Computed values

Crystal; Symmetry; System; Functional; Remark; Result
cubic Laves phase Ir2Lu; -; geometry optimized at the r²SCAN level; r²SCAN+SOC; -; resistivity–mean free path product, constant-λ approximation 25.0 ×10⁻¹⁶ Ω m²
bare Co(0001); -; reaction Mo(C6H6)2 → C12H11Mo* + H* (by C-H scission), 0.84 nm² cell, gas at 10 Pa; transition-state theory on optB88-vdW//r²SCAN+rVV10; "r2SCAN+rVV10 missed its lab check on sticking probabilities; a higher saddle may lie on the way; crowded by its periodic images"; log10(k_rev/s⁻¹) at 250 °C 7.8
single interstitial Rh atom in a-SiO2; -; total charge 0, sample mean over the set of cells; PBEsol on r²SCAN geometries; "not checked against measurements; a learned potential made the glass"; barrier for 10 Å migration out of its deepest site 1.33 eV
α-quartz silica; P3_221; complex formed by phosphorus substituting for silicon and nitrogen substituting for oxygen, charge -1, spin 1/2, about C1 symmetry, nucleus: O with 1 Si at 1.60 Å and 1 P at 1.71 Å, 1.71 Å from the atom with the most spin; PBEsol on HSE06 geometries; this charge is never the stable one; "isotropic hyperfine parameter a for ¹⁷O -106 MHz; ¹⁷O dipolar hyperfine coupling T (A∥ = a_iso + 2T) -27.0 MHz; C_Q(¹⁷O) -5.34 MHz; site spin magnetisation (Voronoi-cell integration) 0.173 electrons"
reaction Al(CH3CH(CH2)CH3)3* → Al(CH3CH(CH2)CH3)2* + CH3CH(CH2)CH3* on Al-terminated θ-CuAl2(001) precovered with 1.6 dmap per nm²; -; 1.83 nm² cell, dmap: 1-dimethylamino-2-propoxide; rev-vdW-DF2; "this method missed its lab check on clean surfaces' barriers; the surface itself rearranges; the layer rearranges into a higher form than its reference, and a lower one may exist"; apparent activation energy relative to the gas-phase reactant -0.63 eV
Ru(CO)3 adsorbed on Ru(10-11); -; -; r²SCAN+rVV10//rev-vdW-DF2; "the same calculation in rev-vdW-DF2 missed its lab check; a ligand is bound by another atom than usual"; E_f (vs. Ru(s), CH4(g), H2O(g), H2(g)) 3.75 eV
cubic diamond (carbon); -; substitutional titanium; G0W0@r²SCAN + r²SCAN relaxation energies; "less sure for a partly filled d or f shell; the host's gap may be too narrow; not converged with the cell's size; not checked against measurements"; "ε(+/0) − E_v 0.31 eV; ε(0/−) − E_v 4.55 eV"
cyclo[CH(SiH3)CHCHCHCH] adsorbed on Si-terminated C49-TiSi2(021) (axes a < c < b); -; -; optB88-vdW//rev-vdW-DF2; the same calculation in rev-vdW-DF2 missed its lab check; "adsorbate binding energy (negative = attractive) -1.50 eV; energy of formation from SiH4(g), CH4(g) and H2(g) 4.47 eV"